Relaxed structures from a DFT study of an ordered alloy with Mg on 1 of 16 Ge sites in Ge (Fd-3m); neutral Ge15Mg cell of symmetry F-43m, in tension along [111]

They can include metastable forms, forms that only their symmetry keeps from distorting, and reference structures, such as a clean host or a free molecule. Many lattices were held, and may come from another functional.

The crystal with its guest (Ge15Mg), relaxed in r2SCAN with its tensile strain held at 1% and its other strains free:
{"group": "R3m", "cell": {"a": 8.09, "c": 20.06}, "sites": [["Ge", "3a", 0, 0, 0.1279], ["Ge", "3a", 0, 0, 0.5002], ["Ge", "3a", 0, 0, 0.6247], ["Ge", "9b", 0, 0.5, 0.1249], ["Ge", "9b", 0.0019, 0.5009, 0.9999], ["Ge", "9b", 0.1679, 0.3359, 0.834], ["Ge", "9b", 0.171, 0.3421, 0.9565], ["Mg", "3a", 0, 0, 0.0011]]}

The crystal with its guest (Ge15Mg), relaxed in r2SCAN with its tensile strain held at 2.5% and its other strains free:
{"group": "R3m", "cell": {"a": 8.055, "c": 20.358}, "sites": [["Ge", "3a", 0, 0, 0.3756], ["Ge", "3a", 0, 0, 0.4994], ["Ge", "3a", 0, 0, 0.8729], ["Ge", "9b", 0.0002, 0.5001, 0.8752], ["Ge", "9b", 0.0036, 0.5018, 0.499], ["Ge", "9b", 0.0086, 0.5043, 0.3779], ["Ge", "9b", 0.1674, 0.3349, 0.3329], ["Mg", "3a", 0, 0, 0.9973]]}

The crystal with its guest (Ge15Mg), relaxed in r2SCAN with its tensile strain held at 5% and its other strains free:
{"group": "R3m", "cell": {"a": 8.005, "c": 20.855}, "sites": [["Ge", "3a", 0, 0, 0.1257], ["Ge", "3a", 0, 0, 0.5011], ["Ge", "3a", 0, 0, 0.6239], ["Ge", "9b", 0.001, 0.5005, 0.0013], ["Ge", "9b", 0.1669, 0.3339, 0.4582], ["Ge", "9b", 0.1694, 0.3387, 0.8347], ["Ge", "9b", 0.1713, 0.3425, 0.9539], ["Mg", "3a", 0, 0, 0.0046]]}

The crystal with its guest (Ge15Mg), relaxed in r2SCAN with its tensile strain held at 7.5% and its other strains free:
{"group": "R3m", "cell": {"a": 7.962, "c": 21.351}, "sites": [["Ge", "3a", 0, 0, 0.3765], ["Ge", "3a", 0, 0, 0.4986], ["Ge", "3a", 0, 0, 0.8746], ["Ge", "9b", 0.0008, 0.5004, 0.8751], ["Ge", "9b", 0.0062, 0.5031, 0.4983], ["Ge", "9b", 0.0088, 0.5044, 0.3806], ["Ge", "9b", 0.167, 0.3341, 0.3317], ["Mg", "3a", 0, 0, 0.9933]]}

The crystal with its guest (Ge15Mg), relaxed in r2SCAN with its tensile strain held at 10% and its other strains free:
{"group": "R3m", "cell": {"a": 7.937, "c": 21.848}, "sites": [["Ge", "3a", 0, 0, 0.1262], ["Ge", "3a", 0, 0, 0.5014], ["Ge", "3a", 0, 0, 0.623], ["Ge", "9b", 0.0007, 0.5003, 0.0015], ["Ge", "9b", 0.1671, 0.3341, 0.4581], ["Ge", "9b", 0.1696, 0.3391, 0.8354], ["Ge", "9b", 0.1704, 0.3408, 0.952], ["Mg", "3a", 0, 0, 0.0088]]}

The crystal with its guest (Ge15Mg), relaxed in r2SCAN with its tensile strain held at 12.5% and its other strains free:
{"group": "R3m", "cell": {"a": 7.916, "c": 22.344}, "sites": [["Ge", "3a", 0, 0, 0.3775], ["Ge", "3a", 0, 0, 0.4988], ["Ge", "3a", 0, 0, 0.8731], ["Ge", "9b", 0.0009, 0.5004, 0.8751], ["Ge", "9b", 0.0053, 0.5026, 0.4977], ["Ge", "9b", 0.0061, 0.5031, 0.382], ["Ge", "9b", 0.167, 0.3339, 0.3323], ["Mg", "3a", 0, 0, 0.9893]]}

The crystal with its guest (Ge15Mg), relaxed in r2SCAN with its tensile strain held at 15% and its other strains free:
{"group": "R3m", "cell": {"a": 7.899, "c": 22.841}, "sites": [["Ge", "3a", 0, 0, 0.1273], ["Ge", "3a", 0, 0, 0.5012], ["Ge", "3a", 0, 0, 0.6222], ["Ge", "9b", 0, 0.5, 0.0004], ["Ge", "9b", 0.1672, 0.3345, 0.459], ["Ge", "9b", 0.1693, 0.3386, 0.8358], ["Ge", "9b", 0.17, 0.34, 0.9505], ["Mg", "3a", 0, 0, 0.0121]]}

The crystal with its guest (Ge15Mg), relaxed in r2SCAN with its tensile strain held at 20% and its other strains free:
{"group": "R3m", "cell": {"a": 7.863, "c": 23.834}, "sites": [["Ge", "3a", 0, 0, 0.128], ["Ge", "3a", 0, 0, 0.5021], ["Ge", "3a", 0, 0, 0.6206], ["Ge", "9b", 0.1671, 0.3342, 0.3306], ["Ge", "9b", 0.1675, 0.335, 0.462], ["Ge", "9b", 0.1694, 0.3387, 0.837], ["Ge", "9b", 0.1707, 0.3413, 0.9488], ["Mg", "3a", 0, 0, 0.014]]}

The crystal with its guest (Ge15Mg), relaxed in r2SCAN with its tensile strain held at 17.5% and its other strains free:
{"group": "R3m", "cell": {"a": 7.88, "c": 23.337}, "sites": [["Ge", "3a", 0, 0, 0.3785], ["Ge", "3a", 0, 0, 0.4986], ["Ge", "3a", 0, 0, 0.8723], ["Ge", "9b", 0.0004, 0.5002, 0.0009], ["Ge", "9b", 0.0013, 0.5007, 0.8731], ["Ge", "9b", 0.0051, 0.5025, 0.4971], ["Ge", "9b", 0.0068, 0.5034, 0.3836], ["Mg", "3a", 0, 0, 0.9867]]}

The crystal with its guest (Ge15Mg), relaxed in PBEsol with its tensile strain held at 1% and its other strains free:
{"group": "R3m", "cell": {"a": 8.075, "c": 20.033}, "sites": [["Ge", "3a", 0, 0, 0.1283], ["Ge", "3a", 0, 0, 0.5002], ["Ge", "3a", 0, 0, 0.6246], ["Ge", "9b", 0, 0.5, 0.1248], ["Ge", "9b", 0.0015, 0.5008, 0.9999], ["Ge", "9b", 0.1677, 0.3354, 0.834], ["Ge", "9b", 0.1712, 0.3423, 0.9564], ["Mg", "3a", 0, 0, 0.0014]]}

The crystal with its guest (Ge15Mg), relaxed in PBEsol with its tensile strain held at 2.5% and its other strains free:
{"group": "R3m", "cell": {"a": 8.047, "c": 20.331}, "sites": [["Ge", "3a", 0, 0, 0.3757], ["Ge", "3a", 0, 0, 0.4994], ["Ge", "3a", 0, 0, 0.8722], ["Ge", "9b", 0.0001, 0.5, 0.8754], ["Ge", "9b", 0.0028, 0.5014, 0.4991], ["Ge", "9b", 0.0086, 0.5043, 0.3779], ["Ge", "9b", 0.1674, 0.3347, 0.3329], ["Mg", "3a", 0, 0, 0.9969]]}

The crystal with its guest (Ge15Mg), relaxed in PBEsol with its tensile strain held at 5% and its other strains free:
{"group": "R3m", "cell": {"a": 7.985, "c": 20.827}, "sites": [["Ge", "3a", 0, 0, 0.126], ["Ge", "3a", 0, 0, 0.5013], ["Ge", "3a", 0, 0, 0.6238], ["Ge", "9b", 0.0008, 0.5004, 0.0015], ["Ge", "9b", 0.1669, 0.3338, 0.4581], ["Ge", "9b", 0.1691, 0.3382, 0.8346], ["Ge", "9b", 0.1714, 0.3429, 0.9538], ["Mg", "3a", 0, 0, 0.0047]]}

The crystal with its guest (Ge15Mg), relaxed in PBEsol with its tensile strain held at 7.5% and its other strains free:
{"group": "R3m", "cell": {"a": 7.944, "c": 21.323}, "sites": [["Ge", "3a", 0, 0, 0.1266], ["Ge", "3a", 0, 0, 0.5013], ["Ge", "3a", 0, 0, 0.623], ["Ge", "9b", 0.0007, 0.5004, 0.0017], ["Ge", "9b", 0.167, 0.3339, 0.4577], ["Ge", "9b", 0.169, 0.3381, 0.8351], ["Ge", "9b", 0.1707, 0.3414, 0.9527], ["Mg", "3a", 0, 0, 0.0076]]}

The crystal with its guest (Ge15Mg), relaxed in PBEsol with its tensile strain held at 10% and its other strains free:
{"group": "R3m", "cell": {"a": 7.908, "c": 21.818}, "sites": [["Ge", "3a", 0, 0, 0.3775], ["Ge", "3a", 0, 0, 0.4986], ["Ge", "3a", 0, 0, 0.8729], ["Ge", "9b", 0.0008, 0.5004, 0.8758], ["Ge", "9b", 0.0045, 0.5023, 0.4979], ["Ge", "9b", 0.0068, 0.5034, 0.3816], ["Ge", "9b", 0.1669, 0.3339, 0.3317], ["Mg", "3a", 0, 0, 0.9902]]}

The crystal with its guest (Ge15Mg), relaxed in PBEsol with its tensile strain held at 12.5% and its other strains free:
{"group": "R3m", "cell": {"a": 7.881, "c": 22.314}, "sites": [["Ge", "3a", 0, 0, 0.1275], ["Ge", "3a", 0, 0, 0.5014], ["Ge", "3a", 0, 0, 0.622], ["Ge", "9b", 0.0003, 0.5002, 0.0015], ["Ge", "9b", 0.1671, 0.3342, 0.4576], ["Ge", "9b", 0.1687, 0.3375, 0.8357], ["Ge", "9b", 0.1697, 0.3394, 0.951], ["Mg", "3a", 0, 0, 0.0116]]}

The crystal with its guest (Ge15Mg), relaxed in PBEsol with its tensile strain held at 15% and its other strains free:
{"group": "R3m", "cell": {"a": 7.861, "c": 22.81}, "sites": [["Ge", "3a", 0, 0, 0.1279], ["Ge", "3a", 0, 0, 0.5017], ["Ge", "3a", 0, 0, 0.6219], ["Ge", "9b", 0.0002, 0.5001, 0.001], ["Ge", "9b", 0.1672, 0.3343, 0.458], ["Ge", "9b", 0.1687, 0.3373, 0.836], ["Ge", "9b", 0.1696, 0.3392, 0.9502], ["Mg", "3a", 0, 0, 0.013]]}

The crystal with its guest (Ge15Mg), relaxed in PBEsol with its tensile strain held at 16.25% and its other strains free:
{"group": "R3m", "cell": {"a": 7.84, "c": 23.058}, "sites": [["Ge", "3a", 0, 0, 0.3784], ["Ge", "3a", 0, 0, 0.4981], ["Ge", "3a", 0, 0, 0.8718], ["Ge", "9b", 0.0011, 0.5005, 0.8752], ["Ge", "9b", 0.0035, 0.5018, 0.497], ["Ge", "9b", 0.0055, 0.5027, 0.3835], ["Ge", "9b", 0.1667, 0.3334, 0.3328], ["Mg", "3a", 0, 0, 0.9862]]}

The crystal with its guest (Ge15Mg), relaxed in PBEsol with its tensile strain held at 20% and its other strains free:
{"group": "R3m", "cell": {"a": 7.771, "c": 23.802}, "sites": [["Ge", "3a", 0, 0, 0.1279], ["Ge", "3a", 0, 0, 0.5036], ["Ge", "3a", 0, 0, 0.6206], ["Ge", "9b", 0.1672, 0.3343, 0.3323], ["Ge", "9b", 0.1673, 0.3346, 0.4591], ["Ge", "9b", 0.1684, 0.3368, 0.8377], ["Ge", "9b", 0.1705, 0.341, 0.9485], ["Mg", "3a", 0, 0, 0.0148]]}

The crystal with its guest (Ge15Mg), relaxed in PBEsol with its tensile strain held at 22.5% and its other strains free:
{"group": "R3m", "cell": {"a": 7.762, "c": 24.298}, "sites": [["Ge", "3a", 0, 0, 0.127], ["Ge", "3a", 0, 0, 0.5046], ["Ge", "3a", 0, 0, 0.6196], ["Ge", "9b", 0.1673, 0.3345, 0.4617], ["Ge", "9b", 0.1679, 0.3359, 0.331], ["Ge", "9b", 0.1694, 0.3387, 0.838], ["Ge", "9b", 0.1737, 0.3473, 0.9475], ["Mg", "3a", 0, 0, 0.014]]}

The crystal with its guest (Ge15Mg), relaxed in PBEsol with its tensile strain held at 25% and its other strains free:
{"group": "R3m", "cell": {"a": 7.761, "c": 24.794}, "sites": [["Ge", "3a", 0, 0, 0.1271], ["Ge", "3a", 0, 0, 0.5069], ["Ge", "3a", 0, 0, 0.617], ["Ge", "9b", 0.1674, 0.3347, 0.466], ["Ge", "9b", 0.1685, 0.3369, 0.3272], ["Ge", "9b", 0.1705, 0.3411, 0.8394], ["Ge", "9b", 0.1745, 0.349, 0.9457], ["Mg", "3a", 0, 0, 0.014]]}

The crystal with its guest (Ge15Mg), relaxed in PBEsol with its tensile strain held at 17.5% and its other strains free:
{"group": "R3m", "cell": {"a": 7.81, "c": 23.306}, "sites": [["Ge", "3a", 0, 0, 0.1283], ["Ge", "3a", 0, 0, 0.5025], ["Ge", "3a", 0, 0, 0.6213], ["Ge", "9b", 0.1667, 0.3334, 0.3333], ["Ge", "9b", 0.1673, 0.3345, 0.4582], ["Ge", "9b", 0.1682, 0.3365, 0.8369], ["Ge", "9b", 0.1692, 0.3384, 0.9494], ["Mg", "3a", 0, 0, 0.0145]]}

The crystal with its guest (Ge15Mg), relaxed in RPBE with its tensile strain held at 1% and its other strains free:
{"group": "R3m", "cell": {"a": 8.285, "c": 20.553}, "sites": [["Ge", "3a", 0, 0, 0.1278], ["Ge", "3a", 0, 0, 0.5002], ["Ge", "3a", 0, 0, 0.6247], ["Ge", "9b", 0, 0.5, 0.125], ["Ge", "9b", 0.0018, 0.5009, 0.9998], ["Ge", "9b", 0.1681, 0.3361, 0.834], ["Ge", "9b", 0.171, 0.342, 0.9565], ["Mg", "3a", 0, 0, 0.0013]]}

The crystal with its guest (Ge15Mg), relaxed in RPBE with its tensile strain held at 2.5% and its other strains free:
{"group": "R3m", "cell": {"a": 8.258, "c": 20.858}, "sites": [["Ge", "3a", 0, 0, 0.1273], ["Ge", "3a", 0, 0, 0.5005], ["Ge", "3a", 0, 0, 0.6243], ["Ge", "9b", 0.0016, 0.5008, 0.0003], ["Ge", "9b", 0.1668, 0.3335, 0.4582], ["Ge", "9b", 0.1685, 0.3369, 0.8343], ["Ge", "9b", 0.1709, 0.3418, 0.9556], ["Mg", "3a", 0, 0, 0.0028]]}

The crystal with its guest (Ge15Mg), relaxed in RPBE with its tensile strain held at 5% and its other strains free:
{"group": "R3m", "cell": {"a": 8.204, "c": 21.367}, "sites": [["Ge", "3a", 0, 0, 0.3762], ["Ge", "3a", 0, 0, 0.4991], ["Ge", "3a", 0, 0, 0.8739], ["Ge", "9b", 0.0006, 0.5003, 0.8751], ["Ge", "9b", 0.0052, 0.5026, 0.4987], ["Ge", "9b", 0.0089, 0.5044, 0.3792], ["Ge", "9b", 0.1671, 0.3342, 0.3322], ["Mg", "3a", 0, 0, 0.9952]]}

The crystal with its guest (Ge15Mg), relaxed in RPBE with its tensile strain held at 7.5% and its other strains free:
{"group": "R3m", "cell": {"a": 8.165, "c": 21.876}, "sites": [["Ge", "3a", 0, 0, 0.3767], ["Ge", "3a", 0, 0, 0.4989], ["Ge", "3a", 0, 0, 0.8742], ["Ge", "9b", 0.0008, 0.5004, 0.875], ["Ge", "9b", 0.0061, 0.503, 0.4984], ["Ge", "9b", 0.009, 0.5045, 0.3804], ["Ge", "9b", 0.1669, 0.3338, 0.3318], ["Mg", "3a", 0, 0, 0.9932]]}

The crystal with its guest (Ge15Mg), relaxed in RPBE with its tensile strain held at 10% and its other strains free:
{"group": "R3m", "cell": {"a": 8.139, "c": 22.385}, "sites": [["Ge", "3a", 0, 0, 0.3772], ["Ge", "3a", 0, 0, 0.4989], ["Ge", "3a", 0, 0, 0.874], ["Ge", "9b", 0.0001, 0.5, 0.9985], ["Ge", "9b", 0.001, 0.5005, 0.8749], ["Ge", "9b", 0.0063, 0.5031, 0.4982], ["Ge", "9b", 0.009, 0.5045, 0.3813], ["Mg", "3a", 0, 0, 0.9914]]}

The crystal with its guest (Ge15Mg), relaxed in RPBE with its tensile strain held at 12.5% and its other strains free:
{"group": "R3m", "cell": {"a": 8.111, "c": 22.893}, "sites": [["Ge", "3a", 0, 0, 0.3776], ["Ge", "3a", 0, 0, 0.4989], ["Ge", "3a", 0, 0, 0.8739], ["Ge", "9b", 0.0007, 0.5004, 0.9986], ["Ge", "9b", 0.0012, 0.5006, 0.8745], ["Ge", "9b", 0.0064, 0.5032, 0.498], ["Ge", "9b", 0.0098, 0.5049, 0.3821], ["Mg", "3a", 0, 0, 0.99]]}

The crystal with its guest (Ge15Mg), relaxed in RPBE with its tensile strain held at 15% and its other strains free:
{"group": "R3m", "cell": {"a": 8.095, "c": 23.402}, "sites": [["Ge", "3a", 0, 0, 0.1266], ["Ge", "3a", 0, 0, 0.5011], ["Ge", "3a", 0, 0, 0.6222], ["Ge", "9b", 0.1673, 0.3346, 0.3341], ["Ge", "9b", 0.1673, 0.3346, 0.4593], ["Ge", "9b", 0.1697, 0.3394, 0.8356], ["Ge", "9b", 0.1719, 0.3438, 0.9506], ["Mg", "3a", 0, 0, 0.0113]]}

The crystal with its guest (Ge15Mg), relaxed in RPBE with its tensile strain held at 20% and its other strains free:
{"group": "R3m", "cell": {"a": 8.027, "c": 24.42}, "sites": [["Ge", "3a", 0, 0, 0.3794], ["Ge", "3a", 0, 0, 0.4976], ["Ge", "3a", 0, 0, 0.8738], ["Ge", "9b", 0.0019, 0.501, 0.8712], ["Ge", "9b", 0.0032, 0.5016, 0.0014], ["Ge", "9b", 0.0071, 0.5036, 0.4966], ["Ge", "9b", 0.017, 0.5085, 0.3848], ["Mg", "3a", 0, 0, 0.9874]]}

The crystal with its guest (Ge15Mg), relaxed in RPBE with its tensile strain held at 17.5% and its other strains free:
{"group": "R3m", "cell": {"a": 8.07, "c": 23.911}, "sites": [["Ge", "3a", 0, 0, 0.1268], ["Ge", "3a", 0, 0, 0.5014], ["Ge", "3a", 0, 0, 0.6215], ["Ge", "9b", 0.1674, 0.3349, 0.4605], ["Ge", "9b", 0.1676, 0.3352, 0.3329], ["Ge", "9b", 0.1698, 0.3395, 0.836], ["Ge", "9b", 0.1729, 0.3458, 0.9498], ["Mg", "3a", 0, 0, 0.0123]]}
